Calculated properties

orthorhombic Ti6CrSb2 (space group Amm2, orthorhombic) was studied in r2SCAN, where its average DOS within approximately ±0.2 eV of the Fermi level equals 1.003 states/eV per atom.

Within LAK, tetragonal HfSnO4 (space group P4/nmm, tetragonal) (remark: doubtful: it includes the strain energy of another functional's geometry) is found to have a formation energy per atom of -2.76 eV/atom.

orthorhombic Mg2TiSiN4 (space group Pmn2_1, orthorhombic) was studied in HSE06, where its length of lattice vector a equals 6.364 Å, its unit-cell parameter b equals 5.683 Å, its lattice constant c equals 5.044 Å, its volumetric mass density equals 3.288 g/cm^3, its mean distance to the closest neighbouring atom equals 1.840 Å and its shortest Mg nearest-neighbour distance equals 2.037 Å.

Within optB86b-vdW, orthorhombic AuCu4Mg3Zn (space group Fmm2, orthorhombic) is found to have an average DOS within approximately ±0.2 eV of the Fermi level of 0.292 states/eV per atom.

tetragonal Sc6Ru4FeCo (space group P4/mmm, tetragonal) was studied in PBEsol+DMFT, where its maximum PM-phase persistent d-shell moment equals 1.127 μB, its highest instantaneous on-site magnetic moment of the d electrons equals 1.950 μB and its ratio of the quasiparticle effective mass to the band mass equals 1.696.

Within HSE06, tetragonal ordered Cd0.5Mg0.5S (space group I-42d, tetragonal) is found to have a V/N of 24.0 A^3/atom.

Within r2SCAN, Na2InAlS4 (space group I-4) is found to have a min. optical phonon freq. at Γ (imag. as negative) of 92.66 cm-1.

orthorhombic MgV2O4 (space group Cmcm, orthorhombic) was studied in PBEsol (remark: not the ground state), where its volumetric mass density equals 4.872 g/cm^3, its mean distance to the closest neighbouring atom equals 1.983 Å, its length of lattice vector a equals 2.793 Å, its unit-cell parameter b equals 9.494 Å, its lattice constant c equals 9.775 Å and its average distance from the Mg site to its 6 nearest neighbors equals 2.130 Å. In experiments on MgV2O4 (spinel, Fd-3m), the density is 4.246 g/cm³ (X-ray density).

Within MACE-MPA-0 (machine-learned potential), orthorhombic Zr3NiO (space group Cmcm, orthorhombic) (+2.25% biaxial strain in the (010) plane) is found to have a V/N of 16.9 A^3/atom.

tetragonal YScSb (space group P4/nmm, tetragonal) was studied in PBEsol, where its C33 equals 158.6 GPa, its C44 equals 40.16 GPa, its Hill-averaged Poisson ratio equals 0.255, its polycrystalline longitudinal sound velocity equals 4.876 km/s, its transverse sound velocity vt of the polycrystalline aggregate equals 2.797 km/s and its Debye temperature from elastic wave velocities equals 317.3 K.

cubic Li3Dy (space group Fm-3m, cubic) (on the lattice of Mg3Dy) was studied in rMS-RPBEl, where its average DOS within approximately ±0.2 eV of the Fermi level equals 2.471 states/eV per atom, its mean magnitude of the group velocity on the Fermi surface equals 1.705 10⁵ m/s, its near-EF spin polarization equals -60.70 % and its largest atomic spin magnetic moment equals 4.375 μB.

Within DD-r2SCANH, Si (space group C2/m) (+3.6% biaxial strain in the (010) plane) is found to have a calculated smallest direct gap of 1.564 eV. In the lab, unstrained Si (phase not stated) shows a smallest direct gap of 3.4 eV (4.2 K, at Γ point).

trigonal InAlPAs (space group P3m1, trigonal) (-1.5% uniaxial strain along [1-100]) was studied in HSE06, where its strain averaged over the two transverse directions equals 0.384 %.

Within PET-OMAD-S (machine-learned potential), Li2CaAg2Sb2 (space group R-3m) is found to have a formation energy per atom of -0.57 eV/atom.

Within PET-MAD-S 1.6 (machine-learned potential), orthorhombic PbSn2HgSe4 (space group Cmmm, orthorhombic) is found to have a min. optical phonon freq. at Γ (imag. as negative) of -63.18 cm-1.

Within PBEsol, rhombohedral K4HgP2 (space group R-3m, rhombohedral) (-0.5% biaxial strain in the (11-20) plane) (remark: doubtful) is found to have a hole effective mass mh* harmonically averaged over directions of 2.212 m_e.

tetragonal V2Mn (space group I4/mmm, tetragonal) was studied in MACE-MPA-0 (machine-learned potential), where its compression modulus equals 226 GPa.

Within LDA, tetragonal ReCoIn (space group I4mm, tetragonal) is found to have a V/N of 14.3 A^3/atom.

Mo2Cr2C3 (space group C2/m) (-1.5% uniaxial strain along [010]) was studied in SevenNet-l3i5 (machine-learned potential), where its V/N equals 10.9 A^3/atom.

Within PBEsol+SOC, Ba2Ni3Sb2O2 (space group I4/mmm) (remark: doubtful) is found to have a largest atomic spin magnetic moment of 0.559 μB.

orthorhombic CsRbAgBi (space group Amm2, orthorhombic) was studied in optB88-vdW, where its E − E(P21/m) equals 9.02 meV/atom.

rhombohedral Fe4CoAl2 (space group R-3m, rhombohedral) (at 4 GPa) was studied in PBEsol, where its near-EF spin polarization equals 26.92 %, its largest atomic spin magnetic moment equals 2.015 μB, its E_MAE (easy axis > 0) equals 0.087 meV/atom, its magnetocrystalline anisotropy energy density (positive for an easy axis) equals 1.269 MJ/m³ and its orbital moment of the most magnetic element equals 0.039 μB.

Within r2SCAN+rVV10, C14 TiCr2 (-3% biaxial strain in the (0001) plane, other dimensions held) is found to have an average DOS within approximately ±0.4 eV of the Fermi level of 0.662 states/eV per atom, an energy relative to the unstrained structure of 39.41 meV/atom and an avg. in-plane stress (+ = tension) of -17.08 GPa.

Rh3Ni5 (space group I-4m2) was studied in MACE-MPA-0 (machine-learned potential), where its V/N equals 12.3 A^3/atom.